crystal & space group & case & functional & remark & result & measured \\
\hline
Si2CGe & Pmn21 & (100) surface, 5.0 Å film & PBE & - & average DOS within approximately ±0.2 eV of the Fermi level 0.330 states/eV per atom & - \\
tetragonal AgCuIn$_{4}$ & I422 & - & r2SCAN & - & formation energy per atom -0.01 eV atom⁻¹ & - \\
orthorhombic FeNiSi$_{2}$ & Pmn2$_{1}$ & - & PBEsol & - & lattice parameter a 2.918 Å; b lattice parameter 5.286 Å; c-axis length 5.959 Å; crystal density 6.168 g/cm^3; average nearest-neighbor distance ⟨d$_{NN}$⟩ 2.263 Å; minimum distance between any two atoms 2.250 Å & - \\
hexagonal Hf$_{6}$NiSb$_{2}$ & P-62m & - & PW91 & - & average DOS within approximately ±0.4 eV of the Fermi level 0.620 states/eV per atom & - \\
ZrC & - & (001) film, about 9 Å thick, with Hf for the outermost Zr & PBEsol & - & workfunction 4.13 eV & - \\
hcp Ir & P6$_{3}$/mmc & Ir$_{\mathrm{i}}^{×}$ defect, relative to the pure elements, supercell of 36 atoms & PET-OMat-S (machine-learned potential) & - & defect formation energy 8.93 eV & - \\
tetragonal HfTiO$_{4}$ & P4/nbm & - & PBE & - & crystal density 7.601 g/cm^3; average nearest-neighbor distance ⟨d$_{NN}$⟩ 1.930 Å; lattice parameter a 5.090 Å; c-axis length 4.897 Å; mean Ti–neighbor distance (4 nearest neighbors) 1.877 Å & HfTiO4 (Pbcn): density 7.21 g/cm³ \\
BiInSe2Te & R3m & sheet, 2 layers & PBE+D3(BJ) & doubtful & ionization energy 5.29 eV & - \\
cubic AlIn$_{3}$P$_{4}$ & P-43m & In$_{\mathrm{Al}}^{×}$ defect, relative to the pure elements, supercell of 32 atoms & r²SCAN+D3(BJ)-ATM & - & defect formation energy 0.70 eV & - \\
hexagonal ReB$_{2}$ & - & (10-10) face, 10.1 Å slab & r²SCAN+D3(BJ)-ATM & doubtful: it includes the strain energy of another functional's geometry & specific surface energy 3.60 J m-2 & - \\
NiAs-type CrTe & - & (11-20) face, 6.1 Å slab & PBE & doubtful: it includes the strain energy of another functional's geometry & specific surface energy 0.49 J m-2 & - \\
monoclinic Al$_{2}$TaNbO$_{8}$ & Cm & Cd$_{\mathrm{Al}}$ defect (site 1 of 2), 1 of 6 replaced & r²SCAN+D3(BJ)-ATM & - & total spin moment per cell 1 Bohr magnetons; highest spin moment of any atom 0.334 Bohr magnetons & - \\
tetragonal RbTlO & P4/nmm & P$_{\mathrm{O}}$ defect, 1 of 8 replaced & PBEsol & - & highest spin moment of any atom 0.193 Bohr magnetons & - \\
monoclinic ScGa$_{3}$Al$_{2}$N$_{6}$ & Cm & Va$_{\mathrm{Ga}}^{×}$ defect (site 3 of 3), relative to the pure elements, supercell of 36 atoms & PBE & doubtful & defect formation energy 7.00 eV & - \\
1T-Li$_{2}$MnO$_{2}$ & - & (0001) face, 15.7 Å slab & PBEsol & doubtful & EA 1.30 eV & - \\
theta-Al$_{2}$O$_{3}$ & - & N$_{\mathrm{O}}$ defect (site 2 of 3), N doping level: 5.56% & HSE06@PBE & doubtful & theoretical largest energy gap near the Fermi level 3.546 eV & undoped Al2O3 (θ, C2/m): band gap 7.4 eV \\
orthorhombic PtGa$_{4}$ & Ccce & (110) face, 5.0 Å slab & rev-vdW-DF2 & - & theoretical E$_{g}$ 0.00 eV & - \\
TaW2N3 & P-6m2 & - & PET-OMAD-S (machine-learned potential) & - & elastic constant C$_{44}$ 100.3 GPa; Hill-averaged Poisson ratio 0.325 & - \\
ScInGaAlS6 & R3 & - & PBE & - & lattice parameter a 6.347 Å; c-axis length 17.30 Å & - \\
cubic Li$_{3}$Ag & Fm-3m & (110) face, 4.5 Å slab & AM05 & doubtful & average DOS within approximately ±0.2 eV of the Fermi level 0.392 states/eV per atom & - \\
TaNbSi2C4 & P3m1 & In substituting for Si (site 1 of 2), 1 in 8 & WC & - & average DOS within approximately ±0.4 eV of the Fermi level 0.344 states/eV per atom & - \\
Ge3Si & P3m1 & - & r2SCAN & - & theoretical largest energy gap near the Fermi level 0.327 eV; theoretical HOMO-LUMO gap 0.327 eV & - \\
rocksalt TiC & Fm-3m & (001) face, 12.9 Å slab & PBEsol & - & specific surface energy 1.88 J m-2 & TiC (Fm-3m): mean surface energy 1.19 J/m² (face) \\
tetragonal Ba$_{2}$CoMnO$_{5}$ & P4/mmm & - & PBE & - & average volume per atom 14.0 Å^3/atom & - \\